{"compound": "FeO4", "space_group": "I-42m", "method": "MS-B86bl", "calculated VBM–CBM gap [eV]": 1.09}
{"compound": "CdSr₂SeO₆", "space_group": "Fm3̄m", "method": "DFT (PBEsol)", "atomic volume [Å³/atom]": 12.7}
{"compound": "Hf6CN2", "space_group": "P-31m", "system": "-0.5% biaxial strain in the (10-10) plane", "method": "r2SCAN-L", "electronic density of states near the Fermi level (within about 0.2 eV) [states/eV per atom]": 0.806}
{"compound": "GaBr₂ (gallium dibromide)", "space_group": "P3̄m1", "method": "DFT-LDA", "remark": "doubtful: it includes the strain energy of another functional's geometry", "relative total energy (Cm phase taken as zero) [meV atom⁻¹]": 139.8}